DFT results

rev-vdW-DF2 predicts that interstitial F in the subsurface of Co/Si-terminated CoSi$_2$(110) (8 F adatoms per cell (9.9 nm⁻²), the most weakly bound one moved to its preferred subsurface site no deeper than 2.15 Å while the rest remain adsorbed) (remark: the layer reconstructs the surface, and other reconstructions may be lower) has a F vibrational frequency (lowest of three modes, frozen lattice) of 163 1/cm, a wavenumber ν̃ of the second highest of three localised fluorine vibrations in a static lattice of 272 1/cm and a vibrational wavenumber of F in the frozen host (highest of its three modes) of 434 1/cm.